{"formula": "Sc3AsTe2", "sg": "R-3m", "xc": "r2SCAN, from the optical spectrum", "free-carrier plasma frequency ω_p [eV]": 3.39}
{"formula": "Pd-Pt compound Pd5Pt2", "sg": "C2/m", "xc": "r2SCAN+rVV10, from the optical spectrum", "free-carrier plasma frequency ω_p [eV]": 6.05}
{"formula": "manganese gallium germanide (MnGaGe)", "sg": "P4/nmm", "xc": "r2SCAN, from the optical spectrum", "free-carrier plasma frequency ω_p [eV]": 4.61}
{"formula": "titanium germanide (Ti2Ge)", "sg": "P63/mmc", "xc": "r2SCAN, from the optical spectrum", "free-carrier plasma frequency ω_p [eV]": 1.69}
{"formula": "Ba-Zn-Al compound Ba3ZnAl4", "sg": "P63mc", "xc": "r2SCAN, from the optical spectrum", "free-carrier plasma frequency ω_p [eV]": 2.67}
{"formula": "Mn-Cu compound MnCu8", "sg": "I4/mmm", "xc": "r2SCAN, from the optical spectrum", "free-carrier plasma frequency ω_p [eV]": 5.77}
{"formula": "Sr-Ni compound Sr2Ni", "sg": "Pnma", "case": "wavelength: 633, thickness: 10", "xc": "r2SCAN+rVV10, from the optical spectrum", "free-carrier plasma frequency ω_p [eV]": 1.39}
{"formula": "yttrium cobalt boride (YCo2B2)", "sg": "I4/mmm", "xc": "r2SCAN+rVV10, from the optical spectrum", "free-carrier plasma frequency ω_p [eV]": 4.38}
{"formula": "Ti-Re compound Ti2Re", "sg": "P-3m1", "xc": "r2SCAN, from the optical spectrum", "free-carrier plasma frequency ω_p [eV]": 4.43}
{"formula": "C40 NbSi2", "sg": "P6222", "measured": "plasma energy = 2.3 eV (optical)", "xc": "r2SCAN, from the optical spectrum", "free-carrier plasma frequency ω_p [eV]": 3.44}
{"formula": "Y-Ni-Al compound Y4Ni3Al", "sg": "Pmm2", "xc": "r2SCAN, from the optical spectrum", "free-carrier plasma frequency ω_p [eV]": 2.89}
{"formula": "Sm-Cu-Cd compound Sm2Cu2Cd", "sg": "P4/mbm", "xc": "r2SCAN, from the optical spectrum", "free-carrier plasma frequency ω_p [eV]": 3.95}